Calculated properties

Crystal; Space group; Case; Theory; Result
monoclinic ordered In0.25Ga0.5Al0.25As; Cm; on the lattice of InGa2AlP4; r2SCAN; "mean nearest-neighbour distance 2.384 Å; mean distance d_avg of the 4 nearest atoms from the As site 2.414 Å"
monoclinic magnesium tungstate; -; +2% biaxial strain in the (001) plane, other dimensions held; HSE06; "mean nearest-neighbour distance 1.874 Å; distance from oxygen to the closest atom in its first coordination shell 1.787 Å; longest O bond length in the first coordination shell 2.154 Å"
tetragonal BaAg2P2; I4/mmm; on the lattice of BaCu2P2; PBEsol; "mean nearest-neighbour distance 2.656 Å; mean distance d_avg of the 4 nearest atoms from the Ag site 2.544 Å"
tetragonal TiMo7; P4/mmm; -3% biaxial strain in the (001) plane, other dimensions held; r2SCAN; "mean nearest-neighbour distance 2.671 Å; distance from molybdenum to the closest atom in its first coordination shell 2.670 Å; longest Mo bond length in the first coordination shell 2.675 Å"